DFT results

Zr2V2C3 (C2/m), (100) surface, ending in half a plane of C over Zr by DFT-r2SCAN -> work function 4.7 eV
Ca19In8N7 (Fm-3m), (111) surface, ending in Ca6In3 over 3 N by DFT-r2SCAN -> work function 3.1 eV
(110)-oriented tetragonal N1 V8 surface (P4_2/mnm), half a plane of V termination above V4N2 by DFT-r2SCAN -> work function 3.9 eV
(001)-oriented tetragonal Mg2 Sc3 surface (P4/mmm), Sc termination above Mg, Sc, Mg and Sc by DFT-r2SCAN -> work function 3.1 eV
(101)-oriented tetragonal Au1 Hf1 Zr1 surface (I4mm), Au termination above Zr by DFT-r2SCAN -> work function 4.2 eV
(001)-oriented orthorhombic Ge2 S1 Te2 surface (Cmc2_1), Te termination above Ge by r2SCAN+rVV10 -> work function 4.5 eV
(121)-oriented orthorhombic Ag4 In4 Sr3 surface (Immm), In termination above Ag by DFT-r2SCAN -> work function 3.4 eV
(10-11)-oriented rhombohedral In4 Mg1 Mn1 Se8 surface (R3m), In termination above Mg by r2SCAN+rVV10 -> work function 4.9 eV
(100)-oriented tetragonal Co1 Nb4 P1 surface (P4/mcc), P termination above Nb by DFT-r2SCAN -> work function 4.5 eV
Pd5InSe (P4/mmm), (101) surface, ending in Pd over Pd and Pd by DFT-r2SCAN -> work function 4.2 eV
(001)-oriented tetragonal Eu1 Ge2 Ru2 surface (I4/mmm), Ge termination above 2 Ru by DFT-r2SCAN -> work function 4.8 eV
(110)-oriented tetragonal B2 Mg2 Ni1 Rh5 surface (P4/mbm), half a plane of Ni termination above MgRh2 by DFT-r2SCAN -> work function 4.4 eV